Relaxed structures from a DFT study of the reaction O-Si(NCO)3* + NH3 → O-Si(NCO)2(NH2)* + HNCO (co-reactant's ligand exchange; following O-H* + Si(NCO)4 → O-Si(NCO)3* + HNCO; the grafted Si is bonded to one O of the surface) on α-cristobalite SiO2(101) with 4.9 single silanols per nm²

They can include metastable forms, forms that only their symmetry keeps from distorting, and reference structures, such as a clean host or a free molecule. Many lattices were held, and may come from another functional. Learned potentials proposed many of the starting structures, and made any amorphous part.

A slab (3 C, 18 H, 4 N, 67 O and 33 Si atoms), relaxed in r2SCAN+rVV10 with the first 40 atoms held:
125
Lattice="12.8567 0 0 -2.0524 12.6918 0 0 0 25" pbc="T T F"
H 7.08 2.814 6
H 3.353 5.987 6
H -0.375 9.16 6
H 8.755 12.333 6
H 1.73 0.184 6.474
H 10.859 3.357 6.474
H 7.132 6.53 6.474
H 3.405 9.703 6.474
O 5.86 1.102 7.332
O 2.133 4.275 7.332
O 11.262 7.448 7.332
O 7.535 10.621 7.332
Si 6.589 2.542 7.355
Si 2.862 5.715 7.355
Si -0.866 8.888 7.355
Si 8.264 12.061 7.355
Si 2.254 0.295 7.843
O 9.267 0.518 7.774
Si 11.383 3.467 7.843
O 5.539 3.691 7.774
Si 7.656 6.64 7.843
O 1.812 6.864 7.774
Si 3.929 9.813 7.843
O 10.941 10.037 7.774
O 0 2.816 7.898
O 9.129 5.989 7.898
O 5.402 9.162 7.898
O 1.675 12.335 7.898
Si 5.232 0.017 8.345
O 2.383 1.84 8.29
Si 1.505 3.19 8.345
O 11.512 5.013 8.29
Si 10.634 6.363 8.345
O 7.785 8.186 8.29
Si 6.907 9.536 8.345
O 4.058 11.358 8.29
O 7.806 2.577 8.414
O 4.078 5.75 8.414
O 0.351 8.923 8.414
O 9.481 12.096 8.414
Si 9.104 1.717 8.845
Si 1.646 8.066 8.848
Si 10.778 11.241 8.843
O 10.408 2.673 8.867
Si 5.381 4.892 8.855
O 6.682 5.849 8.867
O 2.955 9.015 8.871
O -0.771 12.192 8.867
O 5.265 0.645 9.837
O 1.555 3.83 9.821
O 10.636 7.007 9.828
O 6.964 10.144 9.839
O 8.901 1.097 10.32
O 1.402 7.496 10.342
O 10.548 10.674 10.331
O 5.209 4.32 10.359
O 1.862 11.61 11.244
Si 4.667 0.358 11.308
O 0.163 2.125 11.25
Si 0.93 3.55 11.273
O 9.299 5.311 11.295
Si 10.036 6.756 11.307
O 5.586 8.447 11.284
Si 6.362 9.874 11.311
O -0.11 4.729 11.627
O 5.319 11.062 11.646
O 3.624 1.527 11.701
O 9.019 7.929 11.725
Si 9.453 1.28 11.828
Si -1.75 10.838 11.835
Si 5.731 4.483 11.887
O 3.434 6.991 11.938
Si 1.956 7.629 11.852
O -0.277 10.175 11.924
O 10.93 0.636 11.983
O 7.212 3.877 12.083
O 9.604 2.846 12.184
Si 12.45 1.058 12.32
O 5.806 6.037 12.332
Si 4.946 7.406 12.336
O 2.08 9.178 12.322
Si 1.239 10.558 12.294
O -1.578 12.394 12.271
O 5.841 0.355 12.417
O 2.107 3.567 12.376
Si 8.764 4.214 12.362
O 11.253 6.772 12.374
O 7.506 9.897 12.445
O 8.439 0.517 12.822
Si 3.42 2.71 12.795
O 4.717 3.666 12.843
Si -0.332 5.866 12.758
O 10.11 10.096 12.84
Si 5.119 12.2 12.784
O 0.973 6.824 12.855
Si 8.847 9.072 12.888
O 1.328 11.267 13.748
O -0.235 1.787 13.78
O 5.001 8.117 13.802
O 8.952 4.764 13.88
H 9.855 4.973 14.159
O -0.698 5.151 14.177
O 4.873 11.509 14.233
O 3.158 2.104 14.281
H -0.368 4.253 14.297
H 4.297 7.877 14.424
O 8.79 8.526 14.373
H 5.33 10.674 14.382
H 12.299 1.262 14.528
H 2.223 1.977 14.476
H 8.164 7.818 14.762
H 7.614 5.78 15.076
H 6.307 6.782 15.059
Si 1.224 11.211 15.343
N 7.248 6.665 15.418
O 2.875 7.662 15.602
O 5.865 1.359 15.737
C 2.267 8.66 15.723
C -1.479 11.921 15.722
O 10.291 12.36 15.669
N -0.38 11.468 15.829
C 5.078 0.515 15.863
N 1.63 9.654 15.902
N 2.213 12.342 16.086
H 7.2 6.625 16.429

A slab (3 C, 18 H, 4 N, 67 O and 33 Si atoms), relaxed in r2SCAN+rVV10 with the first 40 atoms held:
125
Lattice="12.8567 0 0 -2.0524 12.6918 0 0 0 25" pbc="T T F"
H 7.08 2.814 6
H 3.353 5.987 6
H -0.375 9.16 6
H 8.755 12.333 6
H 1.73 0.184 6.474
H 10.859 3.357 6.474
H 7.132 6.53 6.474
H 3.405 9.703 6.474
O 5.86 1.102 7.332
O 2.133 4.275 7.332
O 11.262 7.448 7.332
O 7.535 10.621 7.332
Si 6.589 2.542 7.355
Si 2.862 5.715 7.355
Si -0.866 8.888 7.355
Si 8.264 12.061 7.355
Si 2.254 0.295 7.843
O 9.267 0.518 7.774
Si 11.383 3.467 7.843
O 5.539 3.691 7.774
Si 7.656 6.64 7.843
O 1.812 6.864 7.774
Si 3.929 9.813 7.843
O 10.941 10.037 7.774
O 0 2.816 7.898
O 9.129 5.989 7.898
O 5.402 9.162 7.898
O 1.675 12.335 7.898
Si 5.232 0.017 8.345
O 2.383 1.84 8.29
Si 1.505 3.19 8.345
O 11.512 5.013 8.29
Si 10.634 6.363 8.345
O 7.785 8.186 8.29
Si 6.907 9.536 8.345
O 4.058 11.358 8.29
O 7.806 2.577 8.414
O 4.078 5.75 8.414
O 0.351 8.923 8.414
O 9.481 12.096 8.414
Si 5.381 4.896 8.845
Si 1.646 8.063 8.85
Si 10.776 11.243 8.848
Si 9.103 1.718 8.851
O 10.409 2.67 8.865
O 6.682 5.852 8.865
O 2.953 9.016 8.871
O -0.766 12.183 8.868
O 5.252 0.619 9.849
O 1.583 3.793 9.839
O 10.676 7.007 9.823
O 6.954 10.151 9.837
O 8.872 1.144 10.34
O 5.203 4.321 10.341
O 1.409 7.473 10.337
O 10.522 10.712 10.349
O 0.194 2.027 11.205
O 9.306 5.254 11.2
Si 4.676 0.353 11.333
Si 0.933 3.462 11.276
Si 10.052 6.69 11.274
O 5.522 8.481 11.26
Si 6.339 9.88 11.302
O 1.876 11.603 11.333
O -0.12 4.644 11.601
O 3.637 1.528 11.722
O 9.005 7.851 11.668
O 5.331 11.084 11.67
Si 9.448 1.301 11.847
O 10.916 0.645 11.932
Si 5.738 4.523 11.854
Si 1.938 7.585 11.859
O -0.305 10.182 11.902
Si 11.074 10.839 11.859
O 3.426 6.975 11.975
O 7.205 3.89 12.053
O 9.587 2.858 12.264
Si 8.752 4.236 12.339
O 5.833 6.078 12.28
Si 4.94 7.424 12.334
O 2.031 9.135 12.331
Si 1.208 10.523 12.322
O 5.86 0.387 12.431
Si 12.419 1.065 12.363
O 2.078 3.486 12.426
O 11.236 6.676 12.377
O 7.505 9.846 12.42
O -1.65 12.362 12.401
Si -0.337 5.765 12.747
O 8.447 0.529 12.849
Si 3.451 2.724 12.799
O 4.706 3.738 12.813
O 0.948 6.754 12.837
Si 8.833 8.997 12.807
O 10.103 9.998 12.831
Si 5.127 12.218 12.811
O 12.458 1.903 13.737
O 8.907 4.94 13.801
O 5.046 8.155 13.784
O 1.241 11.151 13.822
H -0.525 4.043 14.12
O -0.659 5.006 14.152
H 9.804 4.973 14.162
O 3.322 2.151 14.322
H 8.411 7.433 14.33
O 8.721 8.343 14.281
O 4.862 11.538 14.26
H 5.27 10.676 14.401
H 4.53 7.767 14.502
H 0.046 1.621 14.607
H 4.149 2.156 14.82
Si 0.835 10.793 15.331
O 2.869 7.43 15.547
C 10.884 11.183 15.493
O 9.762 11.49 15.453
H 1.828 1.882 15.631
C 2.128 8.335 15.618
N -0.821 10.858 15.593
N 1.343 9.228 15.745
N 0.922 1.588 15.998
C 4.41 0.14 16.325
O 5.122 1.065 16.355
N 1.594 11.904 16.371
H 1.068 0.748 16.546
H 0.591 2.307 16.633

A slab (3 C, 18 H, 4 N, 67 O and 33 Si atoms), relaxed in r2SCAN+rVV10 with the first 40 atoms held:
125
Lattice="12.8567 0 0 -2.0524 12.6918 0 0 0 25" pbc="T T F"
H 7.08 2.814 6
H 3.353 5.987 6
H -0.375 9.16 6
H 8.755 12.333 6
H 1.73 0.184 6.474
H 10.859 3.357 6.474
H 7.132 6.53 6.474
H 3.405 9.703 6.474
O 5.86 1.102 7.332
O 2.133 4.275 7.332
O 11.262 7.448 7.332
O 7.535 10.621 7.332
Si 6.589 2.542 7.355
Si 2.862 5.715 7.355
Si -0.866 8.888 7.355
Si 8.264 12.061 7.355
Si 2.254 0.294 7.843
O 9.266 0.518 7.774
Si 11.383 3.467 7.843
O 5.539 3.691 7.774
Si 7.656 6.64 7.843
O 1.812 6.864 7.774
Si 3.929 9.813 7.843
O 10.942 10.037 7.774
O 0 2.816 7.898
O 9.129 5.989 7.898
O 5.402 9.162 7.898
O 1.675 12.335 7.898
Si 5.232 0.017 8.345
O 2.383 1.84 8.29
Si 1.505 3.19 8.345
O 11.512 5.013 8.29
Si 10.634 6.363 8.345
O 7.785 8.186 8.29
Si 6.907 9.536 8.345
O 4.058 11.358 8.29
O 7.806 2.577 8.414
O 4.078 5.75 8.414
O 0.351 8.923 8.414
O 9.48 12.096 8.414
Si 1.649 8.065 8.85
Si 10.776 11.24 8.845
Si 9.105 1.719 8.852
O 10.411 2.672 8.866
Si 5.379 4.891 8.853
O 6.681 5.848 8.866
O 2.954 9.018 8.869
O -0.773 12.191 8.87
O 5.259 0.658 9.828
O 1.539 3.82 9.828
O 10.682 7.013 9.82
O 6.932 10.155 9.837
O 8.91 1.145 10.347
O 5.192 4.301 10.345
O 1.435 7.49 10.346
O 10.54 10.668 10.336
O 9.315 5.27 11.209
O 1.838 11.638 11.234
Si 4.656 0.381 11.299
O 0.178 2.118 11.301
Si 0.931 3.553 11.291
Si 10.046 6.712 11.267
O 5.56 8.483 11.311
Si 6.327 9.911 11.317
O -0.113 4.731 11.646
O 8.994 7.878 11.638
O 3.609 1.555 11.682
O 5.321 11.11 11.685
Si 11.101 10.814 11.842
Si 9.439 1.313 11.867
Si 5.73 4.486 11.864
Si 1.974 7.646 11.864
O -0.276 10.174 11.933
O 10.917 0.664 12.021
O 7.213 3.876 12.035
O 3.445 7.009 12.013
O 9.597 2.873 12.276
Si 8.749 4.246 12.34
O 5.83 6.044 12.265
O 2.089 9.202 12.303
Si 1.243 10.575 12.288
O -1.622 12.361 12.306
O 5.824 0.388 12.404
Si 12.444 1.05 12.357
O 2.114 3.595 12.386
O 11.219 6.75 12.381
Si 4.975 7.411 12.371
O 7.535 9.914 12.4
Si 3.427 2.728 12.79
O 4.725 3.681 12.839
Si -0.334 5.88 12.766
O 0.953 6.859 12.846
Si 8.832 9.025 12.772
O 10.117 10.01 12.837
Si 5.089 12.237 12.844
O 8.428 0.546 12.852
O 1.332 11.282 13.742
O -0.217 1.747 13.83
O 8.897 4.964 13.798
O 5.141 8.075 13.838
H 9.792 4.991 14.165
O -0.686 5.195 14.203
O 8.661 8.352 14.241
O 3.171 2.116 14.275
H 8.451 7.411 14.259
O 4.806 11.609 14.285
H -0.279 4.341 14.384
H 2.24 1.948 14.461
H 4.549 7.79 14.545
H 12.29 1.225 14.565
H 5.573 11.183 14.803
H 7.074 9.614 15.217
Si 1.243 11.212 15.336
N 6.817 10.507 15.635
H 7.653 11.084 15.614
O 10.235 12.176 15.637
O 3.01 7.721 15.727
C -1.507 11.805 15.694
O 5.818 1.414 15.844
C 2.366 8.699 15.78
N -0.384 11.424 15.804
C 5.038 0.558 15.915
N 1.677 9.668 15.897
N 2.165 12.381 16.096
H 6.606 10.334 16.612

A slab (3 C, 15 H, 3 N, 67 O and 33 Si atoms), relaxed in r2SCAN+rVV10 with the first 40 atoms held:
121
Lattice="12.8567 0 0 -2.0524 12.6918 0 0 0 25" pbc="T T F"
H 7.08 2.814 6
H 3.353 5.987 6
H -0.375 9.16 6
H 8.755 12.333 6
H 1.73 0.184 6.474
H 10.859 3.357 6.474
H 7.132 6.53 6.474
H 3.405 9.703 6.474
O 5.86 1.102 7.332
O 2.133 4.275 7.332
O 11.262 7.448 7.332
O 7.535 10.621 7.332
Si 6.589 2.542 7.355
Si 2.862 5.715 7.355
Si -0.866 8.888 7.355
Si 8.264 12.061 7.355
Si 2.254 0.294 7.843
O 9.266 0.518 7.774
Si 11.383 3.467 7.843
O 5.539 3.691 7.774
Si 7.656 6.64 7.843
O 1.812 6.864 7.774
Si 3.929 9.813 7.843
O 10.942 10.037 7.774
O 0 2.816 7.898
O 9.129 5.989 7.898
O 5.402 9.162 7.898
O 1.675 12.335 7.898
Si 5.232 0.017 8.345
O 2.383 1.84 8.29
Si 1.505 3.19 8.345
O 11.512 5.013 8.29
Si 10.634 6.363 8.345
O 7.785 8.186 8.29
Si 6.907 9.536 8.345
O 4.058 11.358 8.29
O 7.806 2.577 8.414
O 4.078 5.75 8.414
O 0.351 8.923 8.414
O 9.48 12.096 8.414
Si 9.102 1.719 8.85
Si 5.381 4.895 8.85
Si 1.646 8.064 8.849
Si 10.777 11.241 8.848
O 10.41 2.669 8.867
O 6.682 5.851 8.866
O 2.954 9.016 8.87
O -0.77 12.188 8.869
O 5.255 0.629 9.845
O 1.565 3.803 9.836
O 10.673 7.007 9.823
O 6.964 10.156 9.833
O 8.869 1.142 10.338
O 1.409 7.48 10.338
O 10.541 10.689 10.347
O 5.201 4.33 10.35
O 0.147 2.089 11.232
O 9.303 5.27 11.221
O 5.53 8.475 11.243
Si 4.653 0.359 11.318
Si 0.927 3.507 11.285
Si 10.045 6.709 11.276
Si 6.335 9.881 11.29
O 1.831 11.619 11.282
O -0.109 4.698 11.625
O 5.315 11.081 11.638
O 3.622 1.54 11.703
O 9.003 7.88 11.653
Si 9.422 1.304 11.849
Si 5.723 4.522 11.871
Si 1.944 7.615 11.856
Si 11.072 10.839 11.865
O 10.891 0.641 11.954
O 3.426 6.991 11.974
O -0.308 10.187 11.966
O 7.197 3.901 12.068
Si 12.402 1.067 12.334
O 9.57 2.859 12.266
O 5.818 6.078 12.302
Si 4.941 7.435 12.329
O 2.054 9.169 12.306
Si 1.218 10.549 12.318
O -1.652 12.381 12.348
O 5.828 0.358 12.428
O 2.077 3.505 12.421
Si 8.744 4.245 12.354
O 11.227 6.721 12.38
O 7.489 9.858 12.421
O 8.414 0.528 12.841
Si 3.434 2.714 12.81
O 4.692 3.731 12.825
Si -0.339 5.827 12.761
O 0.949 6.811 12.846
Si 8.821 9.013 12.804
O 10.073 10.039 12.842
Si 5.106 12.201 12.791
O 12.506 1.86 13.752
O 8.909 4.938 13.819
O 5.049 8.197 13.765
O 1.331 11.209 13.796
H 9.808 4.967 14.177
O -0.684 5.109 14.18
O 4.879 11.483 14.229
O 3.279 2.1 14.305
H -0.371 4.2 14.279
H 8.44 7.419 14.314
O 8.705 8.343 14.269
H 5.166 10.563 14.287
H 4.592 7.785 14.51
H 12.411 1.331 14.555
H 4.045 2.253 14.87
Si 1.235 10.992 15.378
O 2.979 7.487 15.629
C 2.302 8.441 15.692
N 1.579 9.387 15.802
C -1.337 11.955 15.834
O 10.517 12.559 15.804
O 5.688 1.255 15.882
N -0.34 11.3 15.921
C 5.042 0.29 15.995
N 2.315 12.005 16.19

A slab (2 C, 17 H, 3 N, 66 O and 33 Si atoms), relaxed in r2SCAN+rVV10 with the first 40 atoms held:
121
Lattice="12.8567 0 0 -2.0524 12.6918 0 0 0 25" pbc="T T F"
H 7.08 2.814 6
H 3.353 5.987 6
H -0.375 9.16 6
H 8.755 12.333 6
H 1.73 0.184 6.474
H 10.859 3.357 6.474
H 7.132 6.53 6.474
H 3.405 9.703 6.474
O 5.86 1.102 7.332
O 2.133 4.275 7.332
O 11.262 7.448 7.332
O 7.535 10.621 7.332
Si 6.589 2.542 7.355
Si 2.862 5.715 7.355
Si -0.866 8.888 7.355
Si 8.264 12.061 7.355
Si 2.254 0.295 7.843
O 9.267 0.518 7.774
Si 11.383 3.467 7.843
O 5.539 3.691 7.774
Si 7.656 6.64 7.843
O 1.812 6.864 7.774
Si 3.929 9.813 7.843
O 10.941 10.037 7.774
O 0 2.816 7.898
O 9.129 5.989 7.898
O 5.402 9.162 7.898
O 1.675 12.335 7.898
Si 5.232 0.017 8.345
O 2.383 1.84 8.29
Si 1.505 3.19 8.345
O 11.512 5.013 8.29
Si 10.634 6.363 8.345
O 7.785 8.186 8.29
Si 6.907 9.536 8.345
O 4.058 11.358 8.29
O 7.806 2.577 8.414
O 4.078 5.75 8.414
O 0.351 8.923 8.414
O 9.481 12.096 8.414
Si 9.102 1.72 8.847
Si 10.777 11.241 8.85
O 10.41 2.669 8.867
Si 5.38 4.893 8.854
O 6.682 5.849 8.865
Si 1.646 8.064 8.85
O 2.955 9.015 8.87
O -0.769 12.187 8.868
O 5.262 0.631 9.842
O 1.569 3.803 9.834
O 10.673 7.004 9.824
O 6.963 10.145 9.837
O 8.864 1.142 10.334
O 1.405 7.491 10.343
O 5.197 4.333 10.358
O 10.537 10.7 10.351
O 0.164 2.08 11.229
O 9.295 5.259 11.21
O 5.545 8.439 11.246
Si 4.649 0.343 11.307
Si 0.939 3.503 11.287
Si 10.041 6.697 11.272
Si 6.338 9.851 11.291
O 1.844 11.595 11.252
O -0.108 4.687 11.621
O 5.307 11.045 11.638
O 3.618 1.512 11.707
O 8.997 7.866 11.653
Si 9.424 1.304 11.842
O 10.894 0.649 11.943
Si 5.7 4.498 11.891
Si 1.931 7.62 11.866
Si 11.065 10.84 11.872
O 3.413 6.996 11.981
O -0.313 10.195 11.963
O 7.188 3.901 12.08
Si 12.404 1.073 12.337
O 9.558 2.855 12.274
O 5.78 6.05 12.348
Si 4.929 7.422 12.343
O 2.039 9.17 12.331
Si 1.213 10.555 12.314
O 5.827 0.334 12.421
O 2.091 3.514 12.417
Si 8.736 4.245 12.351
O 11.218 6.703 12.381
O 7.488 9.848 12.425
O -1.665 12.378 12.374
O 8.418 0.51 12.827
Si 3.413 2.672 12.833
O 4.691 3.67 12.833
Si -0.344 5.812 12.76
O 0.936 6.805 12.846
Si 8.819 8.997 12.805
O 10.07 10.023 12.84
Si 5.112 12.185 12.765
O 12.484 1.888 13.742
O 8.921 4.949 13.811
O 5.034 8.221 13.76
O 1.318 11.258 13.766
H 9.826 4.972 14.155
O -0.692 5.084 14.173
O 4.893 11.484 14.223
O 3.152 2.063 14.3
H -0.396 4.167 14.254
H 8.484 7.382 14.297
O 8.69 8.323 14.266
H 5.157 10.555 14.276
H 4.588 7.842 14.529
H 12.486 1.383 14.567
H 3.781 1.431 14.704
Si 1.466 11.383 15.353
H 3.486 12.504 15.37
N 2.536 12.657 15.703
O 3.172 7.856 15.908
C 2.56 8.858 15.917
O 12.821 0.214 16.014
N 1.918 9.863 15.989
C -1.057 12.348 16.013
N -0.027 11.745 16.086
H 4.606 0.31 16.654

A slab (2 C, 17 H, 3 N, 66 O and 33 Si atoms), relaxed in r2SCAN+rVV10 with the first 40 atoms held:
121
Lattice="12.8567 0 0 -2.0524 12.6918 0 0 0 25" pbc="T T F"
H 7.08 2.814 6
H 3.353 5.987 6
H -0.375 9.16 6
H 8.755 12.333 6
H 1.73 0.184 6.474
H 10.859 3.357 6.474
H 7.132 6.53 6.474
H 3.405 9.703 6.474
O 5.86 1.102 7.332
O 2.133 4.275 7.332
O 11.262 7.448 7.332
O 7.535 10.621 7.332
Si 6.589 2.542 7.355
Si 2.862 5.715 7.355
Si -0.866 8.888 7.355
Si 8.264 12.061 7.355
Si 2.254 0.295 7.843
O 9.267 0.518 7.774
Si 11.383 3.467 7.843
O 5.539 3.691 7.774
Si 7.656 6.64 7.843
O 1.812 6.864 7.774
Si 3.929 9.813 7.843
O 10.941 10.037 7.774
O 0 2.816 7.898
O 9.129 5.989 7.898
O 5.402 9.162 7.898
O 1.675 12.335 7.898
Si 5.232 0.017 8.345
O 2.383 1.84 8.29
Si 1.505 3.19 8.345
O 11.512 5.013 8.29
Si 10.634 6.363 8.345
O 7.785 8.186 8.29
Si 6.907 9.536 8.345
O 4.058 11.358 8.29
O 7.806 2.577 8.414
O 4.078 5.75 8.414
O 0.351 8.923 8.414
O 9.481 12.096 8.414
Si 10.775 11.24 8.842
Si 9.11 1.72 8.853
O 10.409 2.679 8.864
Si 5.377 4.891 8.855
O 6.681 5.847 8.866
Si 1.648 8.064 8.85
O 2.954 9.017 8.87
O -0.77 12.185 8.869
O 5.264 0.649 9.834
O 1.549 3.836 9.817
O 10.658 7.005 9.825
O 6.937 10.147 9.841
O 1.421 7.49 10.344
O 10.515 10.669 10.327
O 8.958 1.135 10.352
O 5.179 4.315 10.352
O 0.176 2.087 11.208
O 9.258 5.299 11.236
O 1.867 11.592 11.222
Si 4.646 0.352 11.294
Si 0.912 3.53 11.261
Si 10.025 6.725 11.28
O 5.565 8.449 11.297
Si 6.339 9.872 11.313
O -0.143 4.696 11.623
O 3.594 1.507 11.694
O 8.999 7.91 11.663
O 5.31 11.063 11.686
Si 11.097 10.823 11.822
Si 9.471 1.336 11.879
Si 5.691 4.474 11.882
Si 1.944 7.622 11.868
O -0.289 10.154 11.87
O 3.424 7 12.003
O 10.947 0.726 12.119
O 7.175 3.866 12.056
O 9.57 2.898 12.271
O 5.785 6.026 12.324
O 2.057 9.174 12.331
Si 1.217 10.549 12.269
O -1.586 12.369 12.264
O 5.82 0.37 12.409
Si 12.503 1.07 12.363
O 2.085 3.562 12.369
Si 8.707 4.261 12.359
O 11.21 6.727 12.38
Si 4.946 7.406 12.369
O 7.513 9.898 12.423
O 8.427 0.543 12.825
Si 3.38 2.687 12.795
O 4.682 3.647 12.837
Si -0.357 5.832 12.757
O 0.935 6.809 12.837
Si 8.844 9.051 12.811
O 10.118 10.046 12.836
Si 5.107 12.235 12.781
O 1.254 11.278 13.708
O -0.102 1.767 13.817
O 8.831 4.938 13.832
O 5.085 8.138 13.813
H 0.822 1.785 14.119
O 2.98 2.085 14.242
H 9.725 5.043 14.186
O -0.704 5.129 14.183
H -0.405 4.22 14.307
O 8.74 8.411 14.291
O 4.825 11.614 14.264
H 8.208 7.616 14.393
H 4.508 7.849 14.533
H 5.341 10.836 14.503
H 3.544 1.422 14.709
Si 1.245 11.418 15.302
H 3.222 12.624 15.402
N 4.305 0.046 15.694
O 3.016 7.933 15.781
C 2.398 8.928 15.843
C -1.491 11.691 15.814
O 10.203 11.667 15.777
N -0.292 11.75 15.914
N 1.754 9.927 15.976
H 4.27 0.386 16.647

A slab (2 C, 17 H, 3 N, 66 O and 33 Si atoms), relaxed in r2SCAN+rVV10 with the first 40 atoms held:
121
Lattice="12.8567 0 0 -2.0524 12.6918 0 0 0 25" pbc="T T F"
H 7.08 2.814 6
H 3.353 5.987 6
H -0.375 9.16 6
H 8.755 12.333 6
H 1.73 0.184 6.474
H 10.859 3.357 6.474
H 7.132 6.53 6.474
H 3.405 9.703 6.474
O 5.86 1.102 7.332
O 2.133 4.275 7.332
O 11.262 7.448 7.332
O 7.535 10.621 7.332
Si 6.589 2.542 7.355
Si 2.862 5.715 7.355
Si -0.866 8.888 7.355
Si 8.264 12.061 7.355
Si 2.254 0.295 7.843
O 9.267 0.518 7.774
Si 11.383 3.467 7.843
O 5.539 3.691 7.774
Si 7.656 6.64 7.843
O 1.812 6.864 7.774
Si 3.929 9.813 7.843
O 10.941 10.037 7.774
O 0 2.816 7.898
O 9.129 5.989 7.898
O 5.402 9.162 7.898
O 1.675 12.335 7.898
Si 5.232 0.017 8.345
O 2.383 1.84 8.29
Si 1.505 3.19 8.345
O 11.512 5.013 8.29
Si 10.634 6.363 8.345
O 7.785 8.186 8.29
Si 6.907 9.536 8.345
O 4.058 11.358 8.29
O 7.806 2.577 8.414
O 4.078 5.75 8.414
O 0.351 8.923 8.414
O 9.481 12.096 8.414
Si 9.105 1.718 8.849
Si 5.378 4.889 8.848
Si 10.775 11.24 8.846
O 10.41 2.673 8.865
O 6.68 5.846 8.867
Si 1.652 8.065 8.853
O 2.953 9.023 8.868
O -0.772 12.189 8.87
O 5.263 0.665 9.825
O 1.553 3.825 9.825
O 10.663 7.002 9.828
O 6.912 10.179 9.826
O 8.918 1.125 10.337
O 5.177 4.274 10.327
O 10.533 10.675 10.339
O 1.475 7.494 10.357
O 1.878 11.636 11.249
Si 4.671 0.388 11.297
O 0.19 2.122 11.283
Si 0.938 3.558 11.285
O 9.314 5.308 11.292
Si 10.056 6.744 11.302
O 5.595 8.484 11.309
Si 6.342 9.923 11.315
O -0.1 4.736 11.641
O 3.611 1.548 11.684
O 9.033 7.928 11.681
O 5.312 11.096 11.721
Si 9.465 1.313 11.849
Si 5.751 4.46 11.83
Si -1.737 10.821 11.835
Si 2.006 7.649 11.88
O -0.256 10.178 11.88
O 10.94 0.66 12.006
O 7.222 3.819 11.977
O 3.485 7.035 12.063
O 9.625 2.874 12.232
O 5.866 6.02 12.202
Si 12.465 1.053 12.345
O 2.104 9.208 12.323
Si 1.249 10.573 12.284
O -1.591 12.37 12.294
O 5.847 0.43 12.396
O 2.122 3.593 12.386
Si 8.739 4.224 12.355
O 11.259 6.771 12.387
Si 5.036 7.395 12.366
O 7.564 9.967 12.365
O 8.45 0.555 12.841
Si 3.439 2.735 12.775
O 4.744 3.676 12.83
Si -0.308 5.88 12.771
Si 8.844 9.086 12.809
Si 5.108 12.263 12.832
O 0.986 6.852 12.851
O 10.164 10.026 12.859
O 1.284 11.273 13.743
O -0.192 1.768 13.809
O 5.308 8.008 13.842
O 8.769 4.819 13.861
H 9.609 5.134 14.213
O -0.627 5.179 14.204
O 3.195 2.12 14.272
H -0.385 4.25 14.288
O 8.635 8.476 14.29
O 4.87 11.632 14.293
H 2.257 2.021 14.474
H 7.739 8.18 14.489
H 12.371 1.238 14.565
H 4.686 7.808 14.553
H 4.124 11.988 14.82
Si 1.403 11.314 15.337
H 4.375 0.747 15.373
O 3.102 7.804 15.662
C 2.531 8.818 15.79
O 10.494 12.42 15.82
N 2.531 12.516 15.754
C -1.269 11.995 15.867
N 1.927 9.833 15.99
N -0.163 11.558 15.979
H 2.81 12.593 16.723

A slab (2 C, 17 H, 3 N, 66 O and 33 Si atoms), relaxed in r2SCAN+rVV10 with the first 40 atoms held:
121
Lattice="12.8567 0 0 -2.0524 12.6918 0 0 0 25" pbc="T T F"
H 7.08 2.814 6
H 3.353 5.987 6
H -0.375 9.16 6
H 8.755 12.333 6
H 1.73 0.184 6.474
H 10.859 3.357 6.474
H 7.132 6.53 6.474
H 3.405 9.703 6.474
O 5.86 1.102 7.332
O 2.133 4.275 7.332
O 11.262 7.448 7.332
O 7.535 10.621 7.332
Si 6.589 2.542 7.355
Si 2.862 5.715 7.355
Si -0.866 8.888 7.355
Si 8.264 12.061 7.355
Si 2.254 0.294 7.843
O 9.266 0.518 7.774
Si 11.383 3.467 7.843
O 5.539 3.691 7.774
Si 7.656 6.64 7.843
O 1.812 6.864 7.774
Si 3.929 9.813 7.843
O 10.942 10.037 7.774
O 0 2.816 7.898
O 9.129 5.989 7.898
O 5.402 9.162 7.898
O 1.675 12.335 7.898
Si 5.232 0.017 8.345
O 2.383 1.84 8.29
Si 1.505 3.19 8.345
O 11.512 5.013 8.29
Si 10.634 6.363 8.345
O 7.785 8.186 8.29
Si 6.907 9.536 8.345
O 4.058 11.358 8.29
O 7.806 2.577 8.414
O 4.078 5.75 8.414
O 0.351 8.923 8.414
O 9.48 12.096 8.414
Si 9.102 1.72 8.846
Si 10.777 11.241 8.85
O 10.41 2.669 8.868
Si 5.379 4.893 8.854
O 6.682 5.849 8.866
Si 1.646 8.064 8.851
O 2.955 9.015 8.87
O -0.769 12.187 8.869
O 5.264 0.633 9.841
O 1.568 3.807 9.833
O 10.674 7.006 9.823
O 6.961 10.145 9.839
O 8.865 1.141 10.332
O 1.407 7.493 10.345
O 5.196 4.328 10.355
O 10.538 10.699 10.351
O 0.166 2.085 11.229
O 9.296 5.263 11.208
O 1.852 11.594 11.25
Si 4.652 0.345 11.306
Si 0.94 3.508 11.286
Si 10.042 6.701 11.271
O 5.55 8.44 11.254
Si 6.341 9.853 11.296
O -0.107 4.691 11.625
O 8.999 7.872 11.649
O 5.312 11.046 11.65
O 3.617 1.51 11.707
Si 9.43 1.305 11.838
O 10.899 0.648 11.936
Si 5.705 4.493 11.886
Si 1.935 7.619 11.868
Si 11.07 10.842 11.87
O 3.416 6.995 11.983
O -0.307 10.197 11.96
O 7.192 3.894 12.071
Si 12.407 1.074 12.333
O 9.566 2.857 12.266
Si 8.739 4.244 12.346
O 5.786 6.045 12.338
Si 4.935 7.417 12.346
O 2.043 9.17 12.335
Si 1.219 10.556 12.312
O 5.831 0.341 12.419
O 2.095 3.518 12.414
O 11.218 6.708 12.38
O 7.494 9.851 12.428
O -1.659 12.381 12.369
O 8.424 0.515 12.827
Si 3.415 2.674 12.831
O 4.696 3.667 12.831
Si -0.345 5.818 12.762
O 0.936 6.808 12.849
Si 8.826 9 12.805
O 10.076 10.027 12.84
Si 5.115 12.194 12.769
O 12.483 1.885 13.741
O 8.92 4.942 13.809
O 5.044 8.2 13.77
O 1.322 11.264 13.762
H 9.825 4.968 14.152
O -0.698 5.092 14.175
O 4.884 11.511 14.233
O 3.15 2.069 14.298
H -0.398 4.176 14.261
H 8.498 7.382 14.299
O 8.706 8.322 14.266
H 5.204 10.603 14.324
H 4.564 7.826 14.522
H 12.482 1.372 14.562
H 3.778 1.435 14.704
Si 1.47 11.39 15.349
H 3.483 12.527 15.386
N 2.527 12.673 15.704
O 3.08 7.809 15.807
C 2.519 8.838 15.862
O 12.796 0.162 15.976
N 1.937 9.874 15.985
C -1.071 12.318 15.991
N -0.027 11.741 16.081
H 4.577 0.339 16.651
